When a Ga atom (bonded to 4 O; 2.93 Å from the defect) at interstitial H (charge -1; as H on metal; nearest metals Zn at 1.8 Å, In at 2.0 Å, Zn at 2.6 Å, Ga at 2.8 Å and Ga at 2.9 Å) in a-InGaZnO (In:Ga:Zn = 1:3:2) is calculated with DFT-r2SCAN (remark: not checked against measurements; a learned potential made the glass; usually not the lowest form at this charge; without the cell's charged background, about 0.2 eV higher per unit of positive charge; with the core hole its sign may differ), the Ga 1s binding energy shift without final-state effects, relative to the Ga average in the defect-free film is 0.04 eV and the defect-induced initial-state shift in the Ga 1s binding energy of the same atom is -0.07 eV.